Computed values

ScCd [Pm-3m], on the lattice of ScAg
functional: optB88-vdW
elastic constant C44: 74.13 GPa
Poisson's ratio (Hill average): 0.329